Computed values

A Ga atom (with a share of the trapped electrons; neighbours O at 1.82, 1.91 and 1.92 Å; nearest metal Zn at 2.34 Å; 4.51 Å from the defect) at interstitial H (charge -1; as a hydroxyl; nearest metals Ga at 2.4 Å, Zn at 2.5 Å, Ga at 2.5 Å, Zn at 2.7 Å and Zn at 2.8 Å) in a-InGaZnO4 cooled at a rate of 3 × 10¹² K/s was studied in LAK on r2SCAN geometries (remark: such values missed their lab check; a learned potential made the glass; it may ionize in a larger cell; metals trap two of the electrons, and in HSE06 such forms are almost never as stable as charge +1; includes a lasting rearrangement of the glass), where its quadrupole coupling C_Q of ⁷¹Ga equals -27.2 MHz and its field-gradient asymmetry η equals 0.37.

A Ga atom (bonded to 5 O; 3.94 Å from the defect) at an O vacancy holding two H (charge 0; as two H on metals; the missing O was bonded to 3 Ga; nearest metals Ga at 1.6 Å, Ga at 1.8 Å, Ga at 2.7 Å, Ga at 2.8 Å and Ga at 3.4 Å) in a-Ga2O3 was studied in LAK on r2SCAN geometries (remark: such values missed their lab check; a learned potential made the glass), where its quadrupole coupling C_Q of ⁷¹Ga equals -14.1 MHz.